Calculated properties

Within r2SCAN+rVV10, GaAl3Ge4As4O24 (#25) is found to have a mean atomic volume of 9.1 Å3/atom.